Computed values

Q: What does r2SCAN+U give for LiFeP$_{2}$O$_{7}$ (space group P2$_{1}$)?
A: The phonon cutoff frequency is 1251 1/cm, the ω$_{LO}$,max at Γ is 1242 1/cm, the DOS-weighted average phonon frequency ω$_{av}$ is 507 1/cm, the Debye temperature Θ$_{D}$ based on the mean phonon frequency ⟨ω⟩ is 972 K, the width of the largest phonon bandgap is 151 1/cm and the zero-point energy correction is 94.2 meV/atom.

Task: estimate the r2SCAN+rVV10 result for La$_{3}$AuGeSe$_{7}$ (space group P6$_{3}$).
Answer: phonon cutoff frequency 303 1/cm, ω$_{LO}$,max at Γ 303 1/cm, DOS-weighted average phonon frequency ω$_{av}$ 132 1/cm, Debye temperature Θ$_{D}$ based on the mean phonon frequency ⟨ω⟩ 252 K, width of the largest phonon bandgap 54 1/cm and zero-point energy correction 24.5 meV/atom

Task: estimate the r2SCAN result for NaBiCu$_{2}$F$_{8}$ (space group I422).
Answer: phonon cutoff frequency 556 1/cm, ω$_{LO}$,max at Γ 547 1/cm, DOS-weighted average phonon frequency ω$_{av}$ 243 1/cm, Debye temperature Θ$_{D}$ based on the mean phonon frequency ⟨ω⟩ 466 K, width of the largest phonon bandgap 28 1/cm and zero-point energy correction 45.1 meV/atom

Q: What does r2SCAN+U give for BiMgCo$_{3}$O$_{8}$ (space group R-3m) (remark: may be too low, without LO-TO splitting)?
A: The phonon cutoff frequency is 672 1/cm.

Q: What does r2SCAN give for BiRhO3 (space group Pnma)?
A: The phonon cutoff frequency is 583 1/cm, the DOS-weighted average phonon frequency ω$_{av}$ is 301 1/cm, the Debye temperature Θ$_{D}$ based on the mean phonon frequency ⟨ω⟩ is 578 K, the width of the largest phonon bandgap is 0 1/cm, the zero-point energy correction is 56.0 meV/atom and the heat capacity per unit mass at constant volume and 298 K is 0.282 kJ/(kg K).

Task: estimate the r2SCAN+rVV10 result for Ba$_{3}$BAsS$_{7}$ (space group Pnma).
Answer: phonon cutoff frequency 864 1/cm, DOS-weighted average phonon frequency ω$_{av}$ 220 1/cm, Debye temperature Θ$_{D}$ based on the mean phonon frequency ⟨ω⟩ 423 K, width of the largest phonon bandgap 347 1/cm, zero-point energy correction 41.0 meV/atom and heat capacity per unit mass at constant volume and 298 K 0.365 kJ/(kg K)

Task: estimate the r2SCAN result for Ba2CuIrO6 (space group I4/m).
Answer: phonon cutoff frequency 710 1/cm, DOS-weighted average phonon frequency ω$_{av}$ 282 1/cm, Debye temperature Θ$_{D}$ based on the mean phonon frequency ⟨ω⟩ 542 K, width of the largest phonon bandgap 67 1/cm, zero-point energy correction 52.5 meV/atom and heat capacity per unit mass at constant volume and 298 K 0.332 kJ/(kg K)

Q: What does r2SCAN give for YZnF$_{5}$ (space group C2/c)?
A: The phonon cutoff frequency is 621 1/cm, the ω$_{LO}$,max at Γ is 621 1/cm, the DOS-weighted average phonon frequency ω$_{av}$ is 249 1/cm, the Debye temperature Θ$_{D}$ based on the mean phonon frequency ⟨ω⟩ is 478 K, the width of the largest phonon bandgap is 0 1/cm and the zero-point energy correction is 46.3 meV/atom.

Q: What does r2SCAN+rVV10 give for WMoSeS$_{3}$ (space group P3m1)?
A: The phonon cutoff frequency is 468 1/cm, the ω$_{LO}$,max at Γ is 468 1/cm, the DOS-weighted average phonon frequency ω$_{av}$ is 267 1/cm, the Debye temperature Θ$_{D}$ based on the mean phonon frequency ⟨ω⟩ is 512 K, the width of the largest phonon bandgap is 35 1/cm and the zero-point energy correction is 49.6 meV/atom.

Q: What does r2SCAN+rVV10 give for KBiTe2 (space group R-3m)?
A: The phonon cutoff frequency is 160 1/cm, the ω$_{LO}$,max at Γ is 160 1/cm, the DOS-weighted average phonon frequency ω$_{av}$ is 88 1/cm, the Debye temperature Θ$_{D}$ based on the mean phonon frequency ⟨ω⟩ is 168 K, the width of the largest phonon bandgap is 0 1/cm and the zero-point energy correction is 16.3 meV/atom.

Q: What does r2SCAN+rVV10 give for Rb2HgSnTe4 (space group I-42m)?
A: The phonon cutoff frequency is 196 1/cm, the ω$_{LO}$,max at Γ is 196 1/cm, the DOS-weighted average phonon frequency ω$_{av}$ is 86 1/cm, the Debye temperature Θ$_{D}$ based on the mean phonon frequency ⟨ω⟩ is 166 K, the width of the largest phonon bandgap is 41 1/cm and the zero-point energy correction is 16.1 meV/atom.

Task: estimate the r2SCAN+rVV10 result for K2AgSb (space group Cmcm).
Answer: phonon cutoff frequency 203 1/cm, ω$_{LO}$,max at Γ 203 1/cm, DOS-weighted average phonon frequency ω$_{av}$ 95 1/cm, Debye temperature Θ$_{D}$ based on the mean phonon frequency ⟨ω⟩ 183 K, width of the largest phonon bandgap 13 1/cm and zero-point energy correction 17.7 meV/atom

Q: What does r2SCAN+U+rVV10 give for C$_{4}$H$_{6}$CoO$_{6}$ (space group P2$_{1}$/c)?
A: The phonon cutoff frequency is 3313 1/cm, the ω$_{LO}$,max at Γ is 3313 1/cm, the DOS-weighted average phonon frequency ω$_{av}$ is 1002 1/cm, the Debye temperature Θ$_{D}$ based on the mean phonon frequency ⟨ω⟩ is 1922 K, the width of the largest phonon bandgap is 1363 1/cm and the zero-point energy correction is 186.3 meV/atom.

Task: estimate the r2SCAN result for LaRhSbO$_{6}$ (space group P312) (remark: may be too low, without LO-TO splitting).
Answer: phonon cutoff frequency 698 1/cm

Q: What does r2SCAN+rVV10 give for C2H5CdN3O5S (space group P-1)?
A: The phonon cutoff frequency is 3506 1/cm, the ω$_{LO}$,max at Γ is 3506 1/cm, the DOS-weighted average phonon frequency ω$_{av}$ is 916 1/cm, the Debye temperature Θ$_{D}$ based on the mean phonon frequency ⟨ω⟩ is 1757 K, the width of the largest phonon bandgap is 1234 1/cm and the zero-point energy correction is 170.3 meV/atom.

Q: What does r2SCAN give for BaAu2F8 (space group I422)?
A: The phonon cutoff frequency is 635 1/cm, the ω$_{LO}$,max at Γ is 635 1/cm, the DOS-weighted average phonon frequency ω$_{av}$ is 251 1/cm, the Debye temperature Θ$_{D}$ based on the mean phonon frequency ⟨ω⟩ is 482 K, the width of the largest phonon bandgap is 275 1/cm and the zero-point energy correction is 46.7 meV/atom.